First-principles data

EAM (force field) predicts that orthorhombic intermetallic FePtNi$_2$ (Pmm2) (ε$_{biax}$ = -4.5% in the (001) plane, all other strains zero) has a strain energy E$_s$ of 66.18 meV/atom and a mean in-plane stress σ$_∥$ (positive = tensile) of -22.50 GPa.